Calculated properties

| compound | space group | case | theory | remark | result |
|---|---|---|---|---|---|
| an O vacancy with added 2 F near the interface of GeO2 on Ge(001) | - | 0.4 Å into the amorphous GeO2 from interface 1 | hybrid DFT (HSE06) | one site in one model; not checked against measurements | binding energy against dissociation into 2 free F atoms (positive = bound), with charge 0 conserved 8.57 eV; energy released on binding 2 free F atoms, EF = E_VBM of Ge 8.57 eV; dissociation energy into 2 free F atoms, Fermi level at midgap of Ge 8.57 eV; binding energy w.r.t. 2 gas-phase F atoms (positive when bound), Fermi level at the conduction band edge of Ge 8.57 eV |
| A-type La2O3 | - | C_{La} defect, spin-polarized, total moment 2 μB at charge state +3 and 1 μB at charge state +2 | HISS | the same atoms are lower as another defect; such values missed their lab check | vertical emission energy for radiative capture of an electron by the defect in charge state +3 3.56 eV |
| a free-standing (101) film of 8 cation layers cut from polar orthorhombic (Pca21) ZrO2 | - | polar axis c, with 3 × (O replaced by NH) on each face per 37 Å² cell | r2SCAN+rVV10 | not checked against measurements; it may have no barrier to the lower form; only metastable | cation interlayer relaxation Δd_1,2 vs. bulk (counted from the P+ surface) -16.6 %; cation interlayer relaxation Δd_2,3 vs. bulk (counted from the P+ surface) 4.3 %; cation interlayer relaxation Δd_3,4 vs. bulk (counted from the P+ surface) 3.9 %; cation interlayer relaxation Δd_4,5 vs. bulk (counted from the P+ surface) 0.3 %; cation interlayer relaxation Δd_5,6 vs. bulk (counted from the P+ surface) 1.5 %; cation interlayer relaxation Δd_6,7 vs. bulk (counted from the P+ surface) 5.8 % |
| an extra Mo atom in amorphous Y2Si2O7 | - | charge 0, mean over cells' lowest sites | DD-PBE0 on r2SCAN geometries | not checked against measurements; a learned potential made the glass | solution energy with a gas-phase Mo atom as reference -1.19 eV |
| amorphous In-Ga-Zn-O (In:Ga:Zn = 1:4:1) | - | O atom (neighbours Ga at 1.90 Å (which has 4 O), Ga at 1.93 Å (5 O), Ga at 2.01 Å (5 O), Zn at 2.05 Å (4 O); 2.34 Å from the defect) at an O vacancy (charge 0; the missing O was bonded to 1 In, 1 Ga and 2 Zn; nearest metals Zn at 1.7 Å, In at 1.7 Å, Zn at 1.8 Å, Ga at 2.4 Å and Ga at 3.6 Å) | LAK with a full core hole on r2SCAN geometries | such values missed their lab check; a learned potential made the glass | O K-edge absorption onset shift relative to the same atom without the defect -0.29 eV; E_centroid(with defect) − E_centroid(without defect) for the same atom's O K-edge absorption -0.22 eV |
| ferroelectric LiTaO3 | R3c | Fe on Li's site | DFT (r2SCAN) | - | μ_Fe in the PAW sphere at defect charge state q = +2 4.10 Bohr magnetons; μ_Fe in the PAW sphere at defect charge state q = +1 3.65 Bohr magnetons; μ_Fe in the PAW sphere at defect charge state q = 0 3.23 Bohr magnetons; μ_Fe in the PAW sphere at defect charge state q = -1 2.96 Bohr magnetons |
| dissociation of adsorbed (CH3)2NNH2 into adsorbed N(CH3)2 and NH2 on Rh(111) with 1.9 ethylcyclopentadienyl (EtCp) per nm² already adsorbed | - | 1.57 nm² of surface per periodic cell | r2SCAN+rVV10//rev-vdW-DF2 | the same calculation in rev-vdW-DF2 missed its lab check on clean surfaces' barriers; any barrier to entering the layer is left out; the slab's lower magnetic state isn't used | transition-state energy relative to the gas-phase reactant -0.96 eV |
| α-quartz SiO2 | - | Sn_{Si}-Sn_{Si} pair, charge -1, spin 1/2, about C1 symmetry, nucleus: O with 1 Si at 1.59 Å and 1 Sn at 1.95 Å, 3.04 Å from the atom with the most spin | hybrid DFT (HSE06) | a lower, rearranged state exists | isotropic ¹⁷O HFCC -19.4 MHz; anisotropic ¹⁷O hyperfine coupling constant b (A∥ = a + 2b) -1.95 MHz; ¹⁷O quadrupole coupling constant -4.96 MHz; ηQ 0.51; N↑ − N↓ in the atom's Voronoi cell 0.013 electrons; integrated s spin density inside the atomic PAW sphere 0.002 electrons |
| N2 adsorbed on aminated monoclinic HfO2(001), with 3.8 bridging NH2 and 3.8 bridging OH per nm² | - | coverage 0.95 per nm², intact | ωB97M-V//r2SCAN+rVV10 | not checked against measurements; the surface is metastable, as it has a lower form | adsorption energy E_ads (negative = exothermic) -0.23 eV |
| 2H-MoTe2 | - | Br_{Te} defect | G0W0@r2SCAN + r2SCAN+rVV10 relaxation energies | not converged with the cell's size; not checked against measurements | donor level (0/+) above Ev 0.90 eV |
| an O vacancy in amorphous In-Zn oxide (In:Zn = 1:3) | - | 153-atom sample no. 1 | HISS | a learned potential made the glass; not checked against measurements; corrected for the glass's own relaxation | macroscopic migration barrier, highest saddle on the easiest long-range path minus deepest-site energy, q = +2 1.66 eV |
| unsupported (110) nanosheet comprising 4 cationic layers of orthorhombic Pbcn-Hf0.5Zr0.5O2 | - | indices based on a 5.0 × 5.7 × 5.2 Å unit cell, layered Hf/Zr ordering, 2 adsorbed H2O per face, 39 Å² surface cell | r2SCAN+rVV10 | not checked against measurements; sensitive to the arrangement of H; the k-mesh can miss a band edge | ionisation energy I (mean of top and bottom faces) 7.41 eV; depth of the conduction band minimum below the vacuum level, averaged over both faces 2.17 eV; theoretical band gap Eg (counting any surface states) 5.25 eV |
| hydroxylated α-Al2O3(0001) (15.3 bridging OH/nm²) | - | O atom (in a molecule with no bond to the surface; bonded to C; accepting 2 H bonds from O) of intact adsorbed butanal, coverage = 0.73/nm2 | r2SCAN ΔSCF on r2SCAN+rVV10 geometries | not checked against measurements | initial-state part of the O 1s shift (relative to O bonded to C in gaseous butanal) -0.03 eV |
| reaction of InCl2(H2O)–OIn(OH)2(H2O) (model compound for In2O3) with HF and the H3O⁺ ion that cleaves the In–O linkage in water | - | pathway with the new ligand coordinating to the metal first, 3 additional explicit waters, preformed etchant complex at 1 mol/L | PBE0-D3(BJ)/SMD//B3LYP-D4 | this method missed its lab check; includes the metal's uptake of water; the metal may hold too few waters; forms with a further bridge, which can be much lower, were left out | activation free energy from the separated reactants to the first transition state (In–F bond formation) at 25 °C -74.6 kJ mol⁻¹; free energy at 25 °C of the intermediate with the bond unbroken and a new non-aqua ligand on the metal centre, relative to the isolated reactants -100.2 kJ mol⁻¹; relative free energy of TS2 at 25 °C (In-O cleavage, separated reactants taken as zero) -63.4 kJ mol⁻¹; Gibbs energy ΔG of the post-reactive complex relative to the reactants at infinite separation (25 °C) -75.8 kJ mol⁻¹ |
| bilayer of α-In2Se3-type Ga2Te3 (fourfold side up) on α-In2Se3-type Ga2Te3 (fourfold side down) in AbBcA BcAaB stacking | - | site order: bottom to top, uppercase = anion | optB86b-vdW | not checked against measurements; rough, as the gap is nearly or fully closed; a layer's own planes slip at some shifts, so it may keep its form only by symmetry | absolute VBM position (referenced to the vacuum above) -4.454 eV; CBM energy referenced to the top-surface vacuum level -4.459 eV |
| ZnF2(110) with one added ZnF2 unit | - | ligand transfer F* + Al(CH3)3 → CH3* + AlF(CH3)2, which hands CH3 to the added Zn atom (originally bonded to 5 F), simulation cell with a 1.65 nm² cross-section parallel to the surface | RPBE//r2SCAN+rVV10 | not checked against measurements | binding energy of the reactant on the surface before reaction (negative if bound) -1.23 eV |
| hydroxylated β-Ga2O3(010) with a terminal-OH coverage of 5.8 per nm² and a bridging-OH coverage of 5.8 per nm² | - | reaction O-H* + SnBr4 → O-SnBr3* + HBr (first ligand exchange), cell cross-section 1.37 nm² parallel to the surface | HSE06-D3(BJ)//r2SCAN+rVV10 | r2SCAN+rVV10 missed its lab check on barriers; a higher saddle may lie on the way; a lower path may exist; the path ends above the lowest product, and the step's own rise may be far lower | overall energy barrier including desorption (largest rise from any state to a later one) 1.74 eV |
| BiSbTe3 | P2/m, no. 10 | Sr_{Sb} defect, ordered alloy, under the most favorable growth conditions for the defect, Δμ_Sr = -4.04 eV and Δμ_Sb = -0.33 eV relative to the elemental phases | r2SCAN+rVV10 with HSE06 band edges | an unsure finite-size correction; not checked against measurements | formation energy at the VBM for charge state -1 0.73 eV; defect formation enthalpy with the Fermi energy at midgap 0.43 eV |
| bare Si0.25Ge0.75(001)-2×1 | - | band of the Si-P stretch of PH2 bonded to Si (mixed with the motion of the slab's own bonds; one mode per cell) at the reacting site after the step PH3(g) → PH2* + H* (at the two atoms of one dimer (bare Si and bare Si)), cell covering 2.5 square nanometres | r2SCAN+rVV10 | the product may have lower forms | mean bond distance of the stretching bonds 2.267 Å; Cartesian harmonic force constant k coupling the two atoms along their bond 9.3 eV/Å² |
| F on O's site in amorphous InGaZnO4 | - | at an O site originally bonded to Ga at 1.90 Å, Zn at 2.13 Å, In at 2.18 Å, In at 2.25 Å | HSE06 (relaxed in HSE06) | a learned potential made the glass; not checked against measurements; one site in one model | Fermi level, counted upwards from the conduction band minimum, at which the ion takes two electrons and parts into a neutral O vacancy and a distant ion (charge +1) 0.60 eV |
| alpha-quartz GeO2 | P3121 | Mg on Ge's site, net spin 1 μB at charge -1 and 0 μB at charge -2 | DFT (r2SCAN) | such values missed their lab check | full width at half maximum of the emission band at 0 K for electron capture at charge -1 0.50 eV; PL FWHM (0 K, hole capture, initial charge -2) 0.41 eV |
| the reaction RuCp2* → Ru(Cp)* + (Cp)* on Al-terminated RuAl(100) precovered with 16.1 H per nm² | - | 1.61 nm² cell | rev-vdW-DF2 | this method missed its lab check on clean surfaces' barriers; the saddle is mainly another motion than the bond's breaking | activation energy from the adsorbed reactant 1.42 eV |
| O in bcc W (at the Σ13 (510)[001] STGB) | - | interstitial solute, areal density 1.3 nm⁻² | DFT (r2SCAN) | - | closest O-W approach 1.99 Å; Bader charge of the O solute -1.27 e; Δδn (normal expansion, relative to clean GB) 0.07 Å |
| interstitial H near the interface of HfO2 on Si(001) | - | 0.2 Å into the Si from interface 1, the upper (001) face of Si against HfO2, bonded to 1 O at charge +1, bonded to 2 Hf at charge -1, Fermi level at the VBM of Si, against H2 molecules | HISS | one site in one model; its depth differs with its charge; not checked against measurements | ΔHf (q = +1) -1.45 eV; ΔHf (q = -1) 1.89 eV |
| non-crystalline In-Zn oxide of metal composition In:Zn = 2:1 | - | O atom (neighbours Zn at 1.96 Å (which has 4 O), Zn at 2.01 Å (4 O), Zn at 2.09 Å (3 O), In at 2.11 Å (5 O); 2.73 Å from the defect) at an O vacancy holding one H (charge -1; as H on metal; the missing O was bonded to 2 In and 2 Zn; nearest metals Zn at 1.8 Å, In at 1.8 Å, Zn at 2.3 Å, In at 2.3 Å and Zn at 3.3 Å) | HSE06 ΔSCF on r2SCAN geometries | not checked against measurements; a learned potential made the glass; the structure isn't a minimum in HSE06; it may ionize in a larger cell; metals trap two of the electrons, and in HSE06 such forms are almost never as stable as charge +1; without the cell's charged background, about 0.2 eV higher per unit of positive charge | O 1s core-level binding energy shift relative to the O average in the defect-free film 0.02 eV |
| HfF4 (-111) | - | reaction Hf* + 4 F* + 4 C2H6(g) → Hf vacancy + Hf(C2H5)4(g) + 4 HF(g) at a top Hf atom (originally bonded to 6 F), simulation cell with a 1.78 nm² cross-section parallel to the surface | HSE06-D3(BJ)//r2SCAN+rVV10 | r2SCAN+rVV10 missed its lab check on which materials etch | overall energy of reaction per atom etched 12.48 eV |
| amorphous In-Ga-Zn oxide (In:Ga:Zn = 10:1:1) | - | O atom (bonded to 2 In and 1 Zn; 2.89 Å from the defect) at an O vacancy with one H 2.6 Å away (charge -1; as H on metal; the missing O was bonded to 3 In; the metals nearest to the vacant site are In at 1.9 Å, In at 2.2 Å, In at 2.3 Å, In at 2.9 Å and Zn at 3.2 Å) | LAK on r2SCAN geometries | such values missed their lab check; a learned potential made the glass; it may ionize in a larger cell; metals trap two of the electrons, and in HSE06 such forms are almost never as stable as charge +1 | NQCC C_Q for ¹⁷O 4.47 MHz |
| amorphous In-Ga-Zn-O (In:Ga:Zn = 1:1:2) | - | O atom (bonded to 1 In, 1 Ga and 1 Zn; 3.91 Å from the defect) at an O vacancy with one H 4.8 Å away (charge -1; as H on metal; the missing O was bonded to 1 In and 2 Zn; the metals nearest to the vacant site are In at 1.4 Å, Zn at 2.0 Å, Zn at 2.5 Å, Zn at 3.1 Å and Zn at 3.3 Å) | DFT (r2SCAN) | such values missed their lab check; a learned potential made the glass; metals trap two of the electrons, and in HSE06 such forms are almost never as stable as charge +1 | NQCC C_Q for ¹⁷O 5.42 MHz; asymmetry parameter η of the electric field gradient tensor 0.28 |
| β-Si3N4(0001) with 6.0 NH2 and 6.0 NH per nm² | - | band of the Si-N stretch of NH2 bonded to Si (2 modes per cell) at the reacting site before the step N-H* + SiMe3Cl → N-SiMe2Cl* + CH4, 1.5 nm² cell | rev-vdW-DF2 | such values missed their lab check in r2SCAN+rVV10 | intensity-weighted band center in the harmonic approximation 811 cm-1 |
| amorphous Ga-Zn oxide (Ga:Zn = 1:1) | - | O atom (bonded to 2 Ga and 1 Zn; 3.26 Å from the defect) at an O vacancy holding two H (charge +2; as one H on metal and a hydroxyl; the missing O was bonded to 2 Ga and 1 Zn; nearest metals Ga at 1.8 Å, Zn at 2.2 Å, Ga at 2.9 Å, Zn at 3.1 Å and Ga at 3.2 Å) | LAK on r2SCAN geometries | such values missed their lab check; a learned potential made the glass | NQCC C_Q for ¹⁷O 4.60 MHz |
| amorphous In-Ga oxide (In:Ga = 1:1) | - | O atom (bonded to 3 Ga at 1.84 to 1.94 Å), defect-free, quenched sample 8 | r2SCAN with semicore states | such values missed their lab check; a learned potential made the glass | NQCC C_Q for ¹⁷O 4.71 MHz |
| InAlP2 (P-4m2) with a substitutional Zn concentration of 6.8×10²⁰/cm³ (6.25% of Al lattice sites) | - | long-range-ordered alloy, regularly spaced neutral dopants, constrained to the pristine r2SCAN cell, no SO coupling | LAK on r2SCAN geometries | the same calculation in HSE06 missed its lab check | theoretical change in Eg with doping (host-like valence edge to host-like conduction edge) -0.020 eV |